Al2S2Se in Cc
functional: vdW-DF-cx
remark: doubtful: it includes the strain energy of another functional's geometry
ΔE_mix vs. Imm2 Al2S3 and Imm2 Al2Se3: 5.552 meV/atom